DFT results

| Compound | Symmetry | Case | Functional | Remark | Result |
|---|---|---|---|---|---|
| Ta₂W₂Cu | I4/mmm, no. 139 | - | PBEsol | - | ΔEf 0.06 eV/atom |
| Mg₂CdZnTe₄ | Pmm2, no. 25 | - | PBEsol | - | ΔEf -0.60 eV/atom |
| IrB (iridium monoboride) | P6₃/mmc, no. 194 | - | PBEsol+SOC | - | atomic volume 10.3 A^3/atom |
| Pb₃Ge₂Se₂Te₃ | Imm2, no. 44 | - | r²SCAN | - | ρ_calc 7.100 g cm⁻³; average nearest-neighbor distance ⟨dNN⟩ 2.905 Å; lattice constant a 4.309 Å; b-axis lattice constant 6.220 Å; lattice constant c 22.82 Å; avg. NN distance at the Ge site (6 neighbors) 3.091 Å |
| Ba₃SeTe₂ | Immm, no. 71 | - | vdW-DF3-opt2 | doubtful | me* 0.38 m0 |
| Ag2AuSbTe4 | I-42m | - | PET-OMAD-S (machine-learned potential) | - | incompressibility 49 GPa |
| ordered Mg₀.₅Zn₀.₅O | R3m, no. 160 | -3% [112̄0] uniaxial strain | PET-OMat-S+D3(BJ) (machine-learned potential) | - | lattice thermal conductivity at 300 K, averaged over x, y and z 42.51 W/m-K; lattice thermal conductivity perpendicular to the c axis at 300 K 48.49 W/m-K; κL along the c axis at 300 K 30.54 W/m-K; κl,avg (300 K, no isotope scattering) 46.45 W/m-K |
| Sc₂YAlN₄ | P4mm, no. 99 | - | PBEsol | - | calculated energy band gap 0.00 eV |
| Ruddlesden-Popper Ba2ZrO4 | I4/mmm | - | HSE06 | - | calculated direct gap Eg,dir 4.761 eV |
| Sc₂In₂GaN₅ | R3m, no. 160 | - | r²SCAN | - | ΔEf -0.84 eV/atom |
| ZnIn₂ | I4/mcm, no. 140 | - | r²SCAN+SOC | - | D(E) averaged from about 0.2 eV below to about 0.2 eV above EF 0.352 states/eV per atom |
| Pt₅Pd | Cmmm, no. 65 | - | r²SCAN+SOC | - | D(E) averaged from about 0.2 eV below to about 0.2 eV above EF 1.570 states/eV per atom |